First-principles data

HSE06-D3(BJ)//r2SCAN+rVV10 run on MgCl2(10-14), reaction Mg* + 2 Cl* + 2 CH3SH(g) → Mg vacancy + Mg(SCH3)2(g) + 2 HCl(g) at a top Mg atom (originally bonded to 5 Cl), surface area of 1.56 nm² per cell (remark: r2SCAN+rVV10 missed its lab check on which materials etch) finished: overall ΔE per removed atom = 5.21 eV
rev-vdW-DF2//r2SCAN+rVV10 run on sixfold-coordinated site on ScF3(100), reaction Sc* + 3 F* + 2 pyridine(g) → Sc vacancy + ScF3(py)2(g) (py = pyridine) at a top Sc atom (originally bonded to 6 F), surface area of 1.62 nm² per cell (remark: not checked against measurements; includes a rearrangement of the surface; the vacancy's form may be peculiar to r2SCAN+rVV10) finished: overall ΔE per removed atom = 1.84 eV
r2SCAN+rVV10 run on bulk BaF2 crystal [Fm-3m], etch reaction BaF2(s) + H2(g) → BaHF(g) + HF(g) finished: overall ΔE per removed atom = 6.44 eV
r2SCAN+rVV10 run on (01-12) surface of α-AlF3 at its hexacoordinate site, reaction Al* + 3 F* + 3 Hdmae(g) → Al vacancy + Al(dmae)3(g) + 3 HF(g) (dmae = 2-dimethylaminoethoxide) at a top Al atom (originally bonded to 6 F), surface area of 1.92 nm² per cell (remark: this method missed its lab check on which materials etch) finished: overall ΔE per removed atom = 5.53 eV
ωB97M-V//r2SCAN+rVV10 run on β-ZrF4(100) with one ZrF4 adunit, reaction Zr* + 4 F* + 3 H2O(g) → ZrF(OH)3(g) + 3 HF(g) at the added Zr atom (originally bonded to 6 F), surface area of 1.54 nm² per cell (remark: r2SCAN+rVV10 missed its lab check on which materials etch) finished: overall ΔE per removed atom = 3.63 eV
ωB97M-V//r2SCAN+rVV10 run on fluorinated anatase TiO2(101), with 10.3 F per nm², reaction Ti* + 4 F* + 2 H2(g) → Ti vacancy + TiH2F2(g) + 2 HF(g) at a top Ti atom (originally bonded to 4 O and 2 F), surface area of 1.16 nm² per cell (remark: r2SCAN+rVV10 missed its lab check on which materials etch) finished: overall ΔE per removed atom = 7.44 eV
ωB97M-V//r2SCAN+rVV10 run on LaF3(0001), reaction La* + 3 F* + PEt3(g) → La vacancy + LaF3(PEt3)(g) at a top La atom (originally bonded to 9 F), surface area of 1.33 nm² per cell (remark: not checked against measurements) finished: overall ΔE per removed atom = 5.53 eV
ωB97M-V//r2SCAN+rVV10 run on NiF2(110), reaction Ni* + 2 F* + Zn(C2H5)2(g) → Ni vacancy + NiF(C2H5)(g) + ZnF(C2H5)(g) at a top Ni atom (originally bonded to 5 F), surface area of 1.20 nm² per cell (remark: r2SCAN+rVV10 missed its lab check on which materials etch; another spin state is close in energy) finished: overall ΔE per removed atom = 5.85 eV
rev-vdW-DF2//r2SCAN+rVV10 run on GaF3(01-12) carrying one additional GaF3 formula unit, reaction Ga* + 3 F* + Si(CH3)3(OCH3)(g) → GaF2(OCH3)(g) + SiF(CH3)3(g) at the added Ga atom (originally bonded to 6 F), surface area of 2.01 nm² per cell (remark: r2SCAN+rVV10 missed its lab check on which materials etch) finished: overall ΔE per removed atom = 1.83 eV
ωB97M-V//r2SCAN+rVV10 run on HfF4(100), reaction Hf* + 4 F* + 2 Htfac(g) → Hf vacancy + HfF2(tfac)2(g) + 2 HF(g) (tfac = trifluoroacetylacetonate) at a top Hf atom (originally bonded to 6 F), surface area of 1.52 nm² per cell (remark: r2SCAN+rVV10 missed its lab check on which materials etch) finished: overall ΔE per removed atom = 2.97 eV
RPBE//r2SCAN+rVV10 run on CuBr(110), reaction Cu* + Br* + 2 NH3(g) → Cu vacancy + CuBr(NH3)2(g) at a top Cu atom (originally bonded to 3 Br), 1.78 nm² cell (remark: not checked against measurements; the whole slab distorted, so it may not be the real surface) finished: overall ΔE per removed atom = -0.07 eV
HSE06-D3(BJ)//r2SCAN+rVV10 run on bulk LaCl3 [P63/m], etch reaction LaCl3(s) + CF3COOH(g) → LaCl2(CF3COO)(g) + HCl(g) (remark: only r2SCAN+rVV10 has a lab check's verdict) finished: overall ΔE per removed atom = 3.43 eV
rev-vdW-DF2//r2SCAN+rVV10 run on α-PdCl2 (110), reaction Pd* + 2 Cl* + 2 CH3CN(g) → Pd vacancy + PdCl2(CH3CN)2(g) at a top Pd atom (originally bonded to 4 Cl), surface area of 1.55 nm² per cell (remark: not checked against measurements) finished: overall ΔE per removed atom = 1.90 eV
r2SCAN+rVV10 run on ZnF2(110), reaction Zn* + 2 F* + iPrOH(g) → Zn vacancy + ZnF(OiPr)(g) + HF(g) at a top Zn atom (originally bonded to 5 F), surface area of 1.65 nm² per cell (remark: this method missed its lab check on which materials etch) finished: overall ΔE per removed atom = 4.29 eV
r2SCAN+rVV10 run on bulk CuCl2 crystal [C2/m], etch reaction CuCl2(s) + 2 PEt3(g) → CuCl2(PEt3)2(g) finished: overall ΔE per removed atom = -1.24 eV
r2SCAN+rVV10 run on YF3(010) carrying one additional YF3 formula unit, reaction Y* + 3 F* + 3 Hhfac(g) → Y(hfac)3(g) + 3 HF(g) at the added Y atom (originally bonded to 6 F), surface area of 1.66 nm² per cell (remark: this method missed its lab check on which materials etch) finished: overall ΔE per removed atom = 1.65 eV
HSE06-D3(BJ)//r2SCAN+rVV10 run on CaF2(111), reaction Ca* + 2 F* + Si(CH3)3(OCH3)(g) → Ca vacancy + CaF(OCH3)(g) + SiF(CH3)3(g) at a top Ca atom (originally bonded to 7 F), surface area of 1.52 nm² per cell (remark: r2SCAN+rVV10 missed its lab check on which materials etch) finished: overall ΔE per removed atom = 6.58 eV
RPBE//r2SCAN+rVV10 run on FeCl2(10-14), reaction Fe* + 2 Cl* + 2 Hhfac(g) → Fe vacancy + Fe(hfac)2(g) + 2 HCl(g) at a top Fe atom (originally bonded to 5 Cl), surface area of 1.50 nm² per cell (remark: r2SCAN+rVV10 missed its lab check on which materials etch; includes a rearrangement of the surface; its electronic state is in doubt; the vacancy's form may be peculiar to r2SCAN+rVV10) finished: overall ΔE per removed atom = -0.21 eV
r2SCAN+rVV10 run on Ni(111) surface with an adatom, reaction Ni* + 2 HCl(g) + TMEDA(g) → NiCl2(TMEDA)(g) + H2(g) (TMEDA = tetramethylethylenediamine) at the added Ni atom (originally bonded to 3 Ni), surface area of 1.30 nm² per cell (remark: not checked against measurements) finished: overall ΔE per removed atom = -2.71 eV
HSE06-D3(BJ)//r2SCAN+rVV10 run on β-PbF2(111) surface, reaction Pb* + 2 F* + Zn(C2H5)2(g) → Pb vacancy + PbF(C2H5)(g) + ZnF(C2H5)(g) at a top Pb atom (originally bonded to 7 F), surface area of 1.35 nm² per cell (remark: r2SCAN+rVV10 missed its lab check on which materials etch; may include a rearrangement of the surface; the vacancy's form may be peculiar to r2SCAN+rVV10) finished: overall ΔE per removed atom = 3.48 eV
ωB97M-V//r2SCAN+rVV10 run on CuI(110), reaction Cu* + I* + 2 pyridine(g) → Cu vacancy + CuI(py)2(g) (py = pyridine) at a top Cu atom (originally bonded to 3 I), surface area of 1.52 nm² per cell (remark: not checked against measurements; includes a rearrangement of the surface; the vacancy's form may be peculiar to r2SCAN+rVV10) finished: overall ΔE per removed atom = 1.73 eV
RPBE//r2SCAN+rVV10 run on bulk SrF2 crystal [Fm-3m], etch reaction SrF2(s) + 2 PMe3(g) → SrF2(PMe3)2(g) (remark: only r2SCAN+rVV10 has a lab check's verdict) finished: overall ΔE per removed atom = 2.32 eV
HSE06-D3(BJ)//r2SCAN+rVV10 run on fluorinated rutile SnO2(110), with 9.3 F per nm², reaction Sn* + 4 F* + 3 H(Me2amd)(g) → Sn vacancy + SnF(Me2amd)3(g) + 3 HF(g) (Me2amd = N,N'-dimethylacetamidinate) at a top Sn atom (originally bonded to 5 O and 1 F), 1.29 nm² cell (remark: r2SCAN+rVV10 missed its lab check on which materials etch; sensitive to the slab's thickness) finished: overall ΔE per removed atom = 5.56 eV
HSE06-D3(BJ)//r2SCAN+rVV10 run on InF3(01-12), reaction In* + 3 F* + 3 Htfac(g) → In vacancy + In(tfac)3(g) + 3 HF(g) (tfac = trifluoroacetylacetonate) at a top In atom (originally bonded to 6 F), 1.17 nm² cell (remark: r2SCAN+rVV10 missed its lab check on which materials etch) finished: overall ΔE per removed atom = 3.14 eV